Simulation summary

PBEsol predicts that NbTaNaKO6 [Pmmm] (-0.8% biaxial strain in the (100) plane) has an electron band mass of 0.39 mₑ.
rev-vdW-DF2 predicts that AlBN2 [Pmma] (at 4.5 GPa) has an electron band mass of 0.51 mₑ.
PBEsol predicts that AlInO3 [P6_3/mmc] (+0.75% biaxial strain in the (0001) plane) has an electron band mass of 0.26 mₑ.
PBE gives a 2D form of MoW2S6 (+0.5% biaxial strain in its plane) an electron band mass of 0.36 mₑ.
r2SCAN gives ordered Hf0.25Zr0.75O2 [I-42m] an electron band mass of 0.87 mₑ.
PW91 gives TiO2-II (at 6 GPa) (remark: doubtful) an electron band mass of 2.04 mₑ. In the lab, TiO2 (anatase, I41/amd) at ambient pressure shows an electron mass of 1 m_e (approximate).
GFN1-xTB (tight binding) gives ordered Ge0.2Si0.8C [I-4m2] (+2.4% uniaxial strain along [110], other dimensions held) an electron band mass of 0.43 mₑ.
TPSS predicts that Ge4SSe7 [C2] has an electron band mass of 1.17 mₑ.
PBE predicts that ordered Hf0.5Zr0.5O2 [P4/mmm] (remark: doubtful) has an electron band mass of 0.88 mₑ.
r2SCAN gives ordered PbS0.5Te0.5 [C2/m] (+3% uniaxial strain along [001]) an electron band mass of 0.15 mₑ.
PBEsol predicts that AlGaCu2Se4 [I-4] has an electron band mass of 0.07 mₑ.
r2SCAN predicts that Sn3Ge3Si6N16 [P1] (-1.5% biaxial strain in the (010) plane) has an electron band mass of 0.36 mₑ.